## AgCu2PdCl8 (space group No. 10)
DFT-HSE06 results
calculated E_g: 1.00 eV

## Mn5GaSe8 (space group No. 216)
DFT-r2SCAN results
mean atoms-in-molecules (AIM) charge on Mn: 1.18 e
mean atoms-in-molecules (AIM) charge on Ga: 1.06 e
mean atoms-in-molecules (AIM) charge on Se: -0.87 e

## Co5Ru (space group No. 38)
DFT-r2SCAN results
net spin moment: 1.56 Bohr magnetons per atom

## BaSrCd2F8 (space group I-4)
DFT-r2SCAN results
m_e* (∥ ab): 0.56 m_0
c-axis electron effective mass: 0.54 m_0

## AgTaBr6 (space group No. 12)
r2SCAN+rVV10 shifted to the HSE06 gap results
calculated absorption onset energy minus bandgap: 0.51 eV
energy at which direct absorption first reaches 10 per micrometre: 2.84 eV
coefficient of direct absorption for 589 nm light: 0.29 per μm
ideal solar cell efficiency for a 0.5 μm thick absorber with direct absorption only: 14.3 %

## Nb3Mn8Fe (space group No. 156)
DFT-r2SCAN results
average Bader volume per Nb atom: 15.8 Å^3
average Bader volume per Mn atom: 13.4 Å^3
average Bader volume per Fe atom: 14.2 Å^3

## La4PNSe2 (space group No. 10)
r2SCAN+rVV10 results
plasma frequency: 3.05 eV
r.m.s. Fermi speed: 4.85 ×10⁵ m/s
λ × ρ_0: 27.5 ×10⁻¹⁶ Ω m²
smallest principal plasma frequency: 2.63 eV
largest principal value of ω_p: 3.41 eV
best-axis ρλ: 22.6 ×10⁻¹⁶ Ω m²

## K3Am(PO4)2 (space group No. 11)
DFT-r2SCAN results
volume: 14.3 Å³ per atom

## Li2(OH)At (space group No. 62)
DFT-r2SCAN results
density-of-states mass of conduction electrons: 0.34 m_0
300 K effective density of conduction-band states N_C: 5e+18 cm^-3
energy distance from the lowest conduction band to the next: 1.15 eV
effective mass of holes: 2.6 m_0
hole density-of-states effective mass: 8.1 m_0
effective density of states in the valence band at room temperature: 5.8e+20 cm^-3

## Rb2Mn3O4 (space group No. 15)
r2SCAN+U results
largest spin magnetic moment in an atom-centered sphere: 3.98 μB
min E(other magnetic orders) − min E(altermagnetic orders): -11 meV per magnetic atom

## LuRhO3 perovskite
DFT-r2SCAN results
compression modulus: 211 GPa

## BaCaGa4O8 (space group No. 162)
DFT-r2SCAN results
ΔE(VB1–VB2): 0.00 eV

## Na2CdHfO4 (space group No. 10)
DFT-r2SCAN results
number of electrons in occupied 4d states per Cd atom: 9.9
occupied Cd 4d band center relative to the valence band maximum: -6.72 eV
number of electrons in occupied 5d states per Hf atom: 1.8
occupied Hf 5d band center relative to the valence band maximum: -3.52 eV
number of electrons in occupied 2p states per O atom: 5.2
occupied O 2p band center relative to the valence band maximum: -2.30 eV

## LaRhIrAl5 (space group No. 44)
DFT-r2SCAN results
distance between the nearest rhodium and aluminum atoms: 2.35 Å
distance between the nearest iridium and aluminum atoms: 2.38 Å
distance between the nearest lanthanum and iridium atoms: 3.29 Å

## CdGeBi2 (space group No. 122)
r2SCAN+rVV10 results
450 nm reflectance: 41 %
550 nm reflectance: 45 %
633 nm reflectance: 40 %
650 nm reflectance: 40 %

## SrMg3Al2 (space group No. 12)
DFT-r2SCAN results
nearest-neighbour spacing d(Al–Al): 2.53 Å
distance between the nearest magnesium and aluminum atoms: 2.79 Å
distance between the nearest strontium and aluminum atoms: 3.48 Å